Computed values

When the reaction MoCl5 → MoCl4* + Cl* at a full inhibitor layer of methanesulfonic acid (bound by MeSO3H → CH3SO3* + ½ H2; 5.6 per nm²), less one molecule per cell, on TiN(100) (clean surface) (1.78 nm² cell) is calculated with optB88-vdW//r2SCAN+rVV10 (remark: not checked against measurements; from a constrained structure, not a true saddle; the adsorbed precursor is ionized, so this holds only at about one per cell), the activation energy from the adsorbed state is 0.47 eV.
We ran ωB97M-V//r2SCAN+rVV10 on the reaction C8H11O2Si* + H2O → C8H12O3Si + H* at a full inhibitor layer of trimethoxy(phenyl)silane (bound by SiPh(OMe)3 + H* → SiC8H11O2* + CH4O; 2.5 per nm²) on a-HfO2 (6.7 OH/nm²) (1.19 nm² cell) (remark: r2SCAN+rVV10 missed its lab check on layers' densities and losses; a higher saddle may lie on the way; one patch of a glass that a learned potential made) and found that its activation energy from the adsorbed state is 1.80 eV and its transition-state energy relative to the separated reactants is 0.99 eV.
We ran ωB97M-V//r2SCAN+rVV10 on the reaction Mo(CO)6 → Mo(CO)5* + CO on α-cristobalite SiO2(101) (Si-H coverage 4.9 nm⁻²) (1.63 nm² cell) (remark: r2SCAN+rVV10 missed its lab check on barriers; a lower path may exist; the saddle may be that of another motion) and found that its activation energy from the adsorbed state is 1.44 eV and its transition-state energy relative to the separated reactants is 0.99 eV.
We ran rev-vdW-DF2//r2SCAN+rVV10 on the reaction Hf(MeCp)2Me2 → Hf(MeCp)2Me* + Me* (Hf(MeCp)2Me2 = dimethylbis(methylcyclopentadienyl)hafnium) on clean (0001) surface of ruthenium (1.57 nm² cell) (remark: r2SCAN+rVV10 missed its lab check on barriers; a higher saddle may lie on the way; a lower path may exist; the adsorbed molecule has a nearly broken bond) and found that its activation energy from the adsorbed state is 0.33 eV.